GeNiSi, slab model of the (110) surface, about 8 Å thick, with Fe for the outermost Si by DFT-PBEsol -> work function 4.61 eV
triclinic VCrP2Se8 in P1, no. 1 by rVV10 (remark: doubtful: it relaxed to a cell whose proportions differ from the given one's by over 8%) -> density of electronic states g(E) within roughly 0.4 eV on either side of the Fermi level 0.361 states/eV per atom, spin polarisation in the vicinity of the Fermi level 65.19 %, maximum spin magnetic moment on a single atom 2.694 Bohr magnetons